DFT results

Within PBEsol, Fr5HF4 in I4/m is found to have a bulk modulus of 21 GPa.
YLaTe2O2 in Aea2 was studied in SevenNet-0 (machine-learned potential), where its bulk modulus equals 85 GPa.
nadorite (PbSbO2Cl) was studied in r2SCAN, where its bulk modulus equals 56 GPa.
BiGa2SbO8 in Cmmm was studied in SevenNet-0 (machine-learned potential), where its bulk modulus equals 150 GPa.